formula  symmetry  method  nearest-neighbour La–Ru distance [Å]  nearest-neighbour La–Au distance [Å]
La2RuAu  #10  r²SCAN  2.81  3.28